Relaxed structures from a DFT study of these cases:
- the reaction YCl3* + DME(g) → YCl3(DME)* (DME = 1,2-dimethoxyethane) at a top Y atom (originally bonded to 5 O) on bare bixbyite Y2O3(111)
- the reaction YCl3(DME)* + 3 H* (on O) → Y vacancy holding 3 H + YCl3(DME)(g) (DME = 1,2-dimethoxyethane) at a top Y atom (originally bonded to 5 O) on bare bixbyite Y2O3(111)
- the reaction Y* + 3 HCl(g) + DME(g) → Y vacancy holding 3 H + YCl3(DME)(g) (DME = 1,2-dimethoxyethane) at a top Y atom (originally bonded to 5 O) on bare bixbyite Y2O3(111)
- the etch reaction 1/2 Y2O3(s) + 3 HCl(g) + DME(g) → YCl3(DME)(g) + 1.5 H2O(g) (DME = 1,2-dimethoxyethane) of bulk Y2O3 (Ia-3)
- a top Y atom (originally bonded to 5 O) carrying 3 Cl (the surface has 3 H on its O atoms) on bare bixbyite Y2O3(111)
- a top Y atom (originally bonded to 5 O) carrying 3 Cl and 1 DME (the surface has 3 H on its O atoms; DME = 1,2-dimethoxyethane) on bare bixbyite Y2O3(111)

They can include metastable forms and reference structures, such as a clean host or a free molecule. Learned potentials proposed many of the starting structures, and made any amorphous part.

A slab (C4Cl3H13O74Y48), relaxed in r2SCAN+rVV10 with the first 40 atoms held:
142
Lattice="14.9658 0 0 -7.4829 12.9608 0 0 0 27.5" pbc="T T F"
O -0.028 6.558 6
O -1.793 9.699 6
O 1.81 9.658 6
O 3.585 6.307 6.317
O -3.818 6.697 6.316
O 0.222 12.912 6.317
O 9.199 3.11 6.449
O 7.665 6.412 6.45
O 10.955 0.029 6.457
O 5.573 3.434 6.451
O 2.027 3.454 6.459
O 9.457 9.473 6.458
Y -0.003 8.639 6.75
Y 7.278 2.026 6.811
Y 9.565 5.29 6.811
Y 5.596 5.64 6.811
Y -1.866 5.791 6.893
Y 3.394 8.45 6.894
Y -1.538 11.675 6.894
Y 11.103 2.109 7.04
Y 3.754 2.286 7.041
Y 1.62 5.534 7.039
Y 7.582 8.562 7.041
Y -3.504 8.785 7.039
Y 1.873 11.597 7.039
Y 0.318 2.337 7.259
Y -5.621 11.512 7.259
Y 5.294 12.068 7.259
O 1.976 0.774 7.368
O 13.301 1.325 7.368
O 7.161 10.857 7.368
O 5.379 0.816 7.641
O 11.563 4.25 7.64
O 5.496 7.889 7.642
O -0.355 4.382 7.806
O 3.86 10.463 7.805
O -3.515 11.071 7.805
O -1.696 7.598 8.076
O 1.743 7.694 8.076
O -0.058 10.624 8.076
O 5.634 5.284 8.947
O 7.611 2.302 9.014
O 9.22 5.338 9.003
O 3.631 2.459 9.211
O 7.811 8.56 9.212
O 10.941 1.99 9.26
O 2.005 5.101 9.333
O 0.257 2.068 9.435
O -4.049 8.637 9.358
O -5.812 11.675 9.441
O 2.032 12.134 9.367
O 5.509 12.151 9.447
Y 5.587 1.314 9.84
Y 11.15 4.277 9.751
Y 5.779 7.473 9.826
Y 2.125 0.891 9.884
Y 13.111 1.387 9.86
Y 7.335 4.378 9.911
Y 7.198 10.646 9.857
Y 0.034 4.279 10.02
Y -3.745 10.783 10.013
Y 3.733 10.785 10.025
Y 9.104 1.084 10.246
Y 3.925 4.458 10.212
Y 1.828 7.226 10.208
Y 9.388 7.277 10.23
Y -2.062 7.739 10.215
Y 0.252 10.861 10.227
O -0.252 6.417 10.608
O 1.983 9.458 10.574
O -1.737 9.926 10.628
O 4.029 0.004 10.711
O 12.942 3.489 10.684
O 5.444 9.465 10.688
O 7.161 0.006 10.823
O -3.581 6.217 10.851
O 3.928 6.687 10.853
O 5.786 3.234 11.035
O 7.321 6.357 11.012
Cl 9.317 3.838 11.731
O 13.198 0.943 12.005
O 1.646 1.104 12.04
O 7.595 10.88 11.991
O 0.254 4.057 12.223
O -4.051 10.531 12.165
O 3.634 11.1 12.237
O 3.409 4.253 12.292
O 9.522 0.823 12.373
O 9.467 7.634 12.387
O 1.625 7.389 12.513
O -1.766 7.779 12.564
O 0.226 10.611 12.627
Y 2.162 9.521 12.788
Y -1.765 3.105 12.943
Y -0.17 6.147 12.856
Y -2.018 9.986 12.886
Y 5.599 9.919 12.996
Y -4.001 12.831 13.008
Y -0.086 12.821 13.05
Y 3.625 6.404 13.109
Y -3.565 6.687 13.113
Y 7.514 6.659 13.187
Y 7.517 12.808 13.155
Y 11.562 0.061 13.258
Y 1.927 3.002 13.28
Y 5.415 3.306 13.267
Y 9.17 9.798 13.305
O 7.211 2.011 13.565
O -2.073 5.173 13.578
O 5.665 5.522 13.567
O 3.983 8.52 13.566
O -2.025 12.068 13.596
O 3.797 1.938 13.802
O 7.244 8.649 13.762
O 11.453 2.186 13.984
Y 9.303 2.392 14.013
O 5.741 11.857 14.029
O -5.691 11.874 14.056
O -0.066 2.035 14.265
O -3.747 8.771 14.342
O 1.804 5.214 14.37
Cl 9.383 5.278 14.741
H -0.287 1.95 15.197
Cl 1.841 12.628 15.166
H 1.707 5.329 15.319
H -3.652 8.803 15.297
H 6.317 1.492 15.664
O 6.045 3.479 15.748
H 5.604 5.433 15.949
C 6.318 2.261 16.434
O 8.733 2.591 16.371
H 10.756 2.883 16.431
C 5.904 4.612 16.596
H 5.512 2.048 17.15
C 9.946 2.66 17.127
H 6.854 4.865 17.075
C 7.621 2.252 17.201
H 5.143 4.423 17.363
H 7.766 1.244 17.609
H 10.14 1.698 17.61
H 9.871 3.455 17.874
H 7.603 2.961 18.039

A slab (C4Cl3H13O74Y48), relaxed in r2SCAN+rVV10 with the first 40 atoms held:
142
Lattice="14.9658 0 0 -7.4829 12.9608 0 0 0 27.5" pbc="T T F"
O -0.028 6.558 6
O -1.793 9.699 6
O 1.81 9.658 6
O 3.585 6.307 6.317
O -3.818 6.697 6.316
O 0.222 12.912 6.317
O 9.199 3.11 6.449
O 7.665 6.412 6.45
O 10.955 0.029 6.457
O 5.573 3.434 6.451
O 2.027 3.454 6.459
O 9.457 9.473 6.458
Y -0.003 8.639 6.75
Y 7.278 2.026 6.811
Y 9.565 5.29 6.811
Y 5.596 5.64 6.811
Y -1.866 5.791 6.893
Y 3.394 8.45 6.894
Y -1.538 11.675 6.894
Y 11.103 2.109 7.04
Y 3.754 2.286 7.041
Y 1.62 5.534 7.039
Y 7.582 8.562 7.041
Y -3.504 8.785 7.039
Y 1.873 11.597 7.039
Y 0.318 2.337 7.259
Y -5.621 11.512 7.259
Y 5.294 12.068 7.259
O 1.976 0.774 7.368
O 13.301 1.325 7.368
O 7.161 10.857 7.368
O 5.379 0.816 7.641
O 11.563 4.25 7.64
O 5.496 7.889 7.642
O -0.355 4.382 7.806
O 3.86 10.463 7.805
O -3.515 11.071 7.805
O -1.696 7.598 8.076
O 1.743 7.694 8.076
O -0.058 10.624 8.076
O 5.635 5.281 8.948
O 7.609 2.304 9.016
O 9.219 5.337 9.004
O 3.631 2.459 9.211
O 7.812 8.56 9.212
O 10.941 1.991 9.259
O 2.005 5.101 9.332
O 0.257 2.068 9.435
O -4.049 8.637 9.359
O -5.812 11.675 9.441
O 2.033 12.135 9.367
O 5.509 12.15 9.447
Y 5.586 1.314 9.84
Y 11.151 4.278 9.751
Y 5.782 7.473 9.826
Y 2.125 0.89 9.884
Y 13.111 1.387 9.86
Y 7.335 4.378 9.917
Y 7.198 10.645 9.857
Y 0.033 4.279 10.019
Y -3.746 10.784 10.014
Y 3.733 10.783 10.025
Y 9.105 1.086 10.244
Y 3.923 4.456 10.212
Y 1.826 7.228 10.206
Y 9.389 7.276 10.231
Y -2.062 7.74 10.215
Y 0.252 10.863 10.228
O -0.252 6.417 10.607
O 1.981 9.46 10.575
O -1.737 9.928 10.628
O 4.029 0.004 10.712
O 12.942 3.488 10.684
O 5.444 9.463 10.688
O 7.162 0.01 10.825
O 3.926 6.688 10.848
O -3.579 6.217 10.851
O 5.784 3.229 11.044
O 7.326 6.359 11.012
Cl 9.318 3.841 11.733
O 13.201 0.941 12.004
O 1.647 1.103 12.041
O 7.597 10.876 11.991
O 0.254 4.057 12.222
O -4.051 10.532 12.165
O 3.636 11.098 12.234
O 3.404 4.251 12.291
O 9.518 0.833 12.373
O 9.472 7.629 12.39
O 1.625 7.392 12.51
O -1.764 7.781 12.564
O 0.227 10.619 12.625
Y 2.162 9.525 12.791
Y -1.763 3.104 12.944
Y -0.169 6.148 12.855
Y -2.017 9.988 12.886
Y 5.602 9.913 12.995
Y -4.001 12.833 13.01
Y -0.084 12.829 13.049
Y 3.624 6.406 13.093
Y -3.561 6.687 13.114
Y 7.522 6.651 13.19
Y 7.517 12.806 13.155
Y 11.565 0.056 13.258
Y 1.922 3.003 13.281
Y 5.413 3.301 13.273
Y 9.172 9.797 13.305
O 5.67 5.517 13.531
O 7.204 2.026 13.595
O -2.07 5.173 13.575
O 3.983 8.517 13.57
O -2.022 12.072 13.59
O 3.791 1.942 13.812
O 7.246 8.642 13.76
O 11.46 2.18 13.986
Y 9.322 2.397 14.016
O 5.743 11.852 14.026
O -5.69 11.872 14.056
O -0.066 2.033 14.265
O -3.743 8.773 14.342
O 1.8 5.216 14.367
Cl 9.398 5.26 14.75
Cl 1.869 12.592 15.144
H -0.297 1.949 15.195
H 1.701 5.34 15.314
H -3.648 8.804 15.298
H 6.799 1.379 15.685
H 4.87 5.522 15.668
O 5.775 3.746 15.99
O 8.397 2.494 16.25
C 4.929 4.785 16.467
C 7.148 1.868 16.592
H 3.935 4.392 16.716
C 6.115 2.861 17.049
H 10.163 3.187 16.982
H 7.323 1.12 17.372
H 5.226 2.306 17.381
C 9.278 2.674 17.356
H 5.364 5.252 17.356
H 9.56 1.703 17.772
H 6.479 3.455 17.899
H 8.812 3.292 18.127

A slab (C4Cl3H13O74Y48), relaxed in r2SCAN+rVV10 with the first 40 atoms held:
142
Lattice="14.9658 0 0 -7.4829 12.9608 0 0 0 27.5" pbc="T T F"
O -0.028 6.558 6
O -1.793 9.699 6
O 1.81 9.658 6
O 3.585 6.307 6.317
O -3.818 6.697 6.316
O 0.222 12.912 6.317
O 9.199 3.11 6.449
O 7.665 6.412 6.45
O 10.955 0.029 6.457
O 5.573 3.434 6.451
O 2.027 3.454 6.459
O 9.457 9.473 6.458
Y -0.003 8.639 6.75
Y 7.278 2.026 6.811
Y 9.565 5.29 6.811
Y 5.596 5.64 6.811
Y -1.866 5.791 6.893
Y 3.394 8.45 6.894
Y -1.538 11.675 6.894
Y 11.103 2.109 7.04
Y 3.754 2.286 7.041
Y 1.62 5.534 7.039
Y 7.582 8.562 7.041
Y -3.504 8.785 7.039
Y 1.873 11.597 7.039
Y 0.318 2.337 7.259
Y -5.621 11.512 7.259
Y 5.294 12.068 7.259
O 1.976 0.774 7.368
O 13.301 1.325 7.368
O 7.161 10.857 7.368
O 5.379 0.816 7.641
O 11.563 4.25 7.64
O 5.496 7.889 7.642
O -0.355 4.382 7.806
O 3.86 10.463 7.805
O -3.515 11.071 7.805
O -1.696 7.598 8.076
O 1.743 7.694 8.076
O -0.058 10.624 8.076
O 5.635 5.282 8.948
O 7.609 2.304 9.015
O 9.219 5.337 9.004
O 3.631 2.459 9.211
O 7.812 8.559 9.212
O 10.941 1.991 9.259
O 2.005 5.101 9.332
O 0.258 2.068 9.435
O -4.05 8.637 9.359
O -5.812 11.675 9.441
O 2.033 12.134 9.366
O 5.51 12.151 9.447
Y 5.586 1.314 9.84
Y 11.151 4.278 9.751
Y 5.782 7.472 9.826
Y 2.125 0.89 9.884
Y 13.112 1.387 9.86
Y 7.334 4.378 9.917
Y 7.199 10.645 9.857
Y 0.034 4.28 10.019
Y -3.746 10.783 10.014
Y 3.733 10.784 10.024
Y 9.105 1.086 10.243
Y 3.924 4.456 10.212
Y 1.827 7.228 10.206
Y 9.388 7.276 10.233
Y -2.062 7.74 10.215
Y 0.252 10.863 10.227
O -0.252 6.417 10.607
O 1.981 9.46 10.575
O -1.737 9.928 10.628
O 4.03 0.004 10.712
O 12.942 3.488 10.684
O 5.445 9.464 10.686
O 7.162 0.009 10.823
O 3.926 6.687 10.848
O -3.58 6.218 10.851
O 5.783 3.23 11.043
O 7.324 6.358 11.015
Cl 9.319 3.842 11.733
O 13.204 0.942 12.004
O 1.647 1.103 12.04
O 7.598 10.876 11.99
O 0.254 4.058 12.221
O -4.05 10.531 12.166
O 3.637 11.099 12.233
O 3.406 4.252 12.292
O 9.519 0.833 12.371
O 9.47 7.627 12.393
O 1.625 7.393 12.511
O -1.764 7.781 12.564
O 0.226 10.618 12.623
Y 2.162 9.527 12.79
Y -1.762 3.104 12.945
Y -0.169 6.149 12.855
Y -2.017 9.989 12.886
Y 5.603 9.915 12.993
Y -4.001 12.832 13.009
Y -0.083 12.828 13.046
Y 3.625 6.406 13.094
Y -3.561 6.686 13.115
Y 7.519 6.65 13.194
Y 7.518 12.806 13.154
Y 11.566 0.055 13.258
Y 1.923 3.003 13.28
Y 5.413 3.299 13.275
Y 9.172 9.797 13.305
O 5.669 5.515 13.543
O 7.205 2.024 13.587
O -2.069 5.173 13.576
O 3.984 8.52 13.559
O -2.022 12.073 13.595
O 3.79 1.94 13.811
O 7.246 8.643 13.76
O 11.46 2.179 13.986
Y 9.323 2.396 14.015
O 5.744 11.852 14.025
O -5.69 11.872 14.056
O -0.064 2.033 14.266
O -3.743 8.773 14.342
O 1.803 5.216 14.367
Cl 9.397 5.255 14.752
Cl 1.874 12.58 15.136
H -0.293 1.95 15.196
H 1.705 5.339 15.315
H -3.648 8.803 15.298
H 6.822 1.319 15.655
H 4.826 5.44 15.68
O 5.757 3.675 15.982
O 8.381 2.469 16.246
C 4.902 4.699 16.474
C 7.148 1.806 16.57
H 3.916 4.292 16.73
C 6.084 2.765 17.024
H 10.11 3.223 17.008
H 7.333 1.055 17.344
H 5.196 2.183 17.31
C 9.232 2.69 17.369
H 5.34 5.169 17.361
H 9.532 1.732 17.804
H 6.41 3.34 17.902
H 8.73 3.305 18.12

A molecule (C4Cl3H10O2Y), relaxed in r2SCAN+rVV10:
20
C4Cl3H10O2Y
Y -1.393 0.484 1.277
Cl -3.659 0.178 0.31
Cl -0.562 2.825 1.321
Cl -1.415 -0.513 3.562
O 0.602 -0.807 0.895
C 1.131 -1.867 1.717
C 1.214 -0.798 -0.403
C 0.78 0.453 -1.111
O -0.646 0.493 -1.035
C -1.215 1.488 -1.907
H 0.602 -1.823 2.664
H 0.96 -2.828 1.226
H 2.2 -1.705 1.862
H 0.894 -1.693 -0.948
H 2.302 -0.812 -0.293
H 1.192 1.352 -0.638
H 1.098 0.415 -2.158
H -0.83 2.474 -1.642
H -2.29 1.449 -1.756
H -0.966 1.237 -2.94

A molecule (C4Cl3H10O2Y), relaxed in r2SCAN+rVV10:
20
C4Cl3H10O2Y
Y -1.871 0.218 0.605
Cl -3.315 -1.806 0.648
Cl -1.811 1.511 -1.521
Cl -2.495 1.682 2.517
O 0.39 0.761 1.176
C 0.738 2.161 1.162
C 1.436 -0.11 0.714
C 1.055 -0.645 -0.637
O -0.234 -1.241 -0.472
C -0.663 -1.942 -1.655
H 1.59 2.323 1.823
H -0.131 2.696 1.536
H 0.967 2.479 0.143
H 2.383 0.43 0.674
H 1.518 -0.923 1.439
H 1.774 -1.404 -0.968
H 0.991 0.15 -1.389
H -1.637 -2.366 -1.426
H -0.739 -1.241 -2.489
H 0.054 -2.733 -1.88
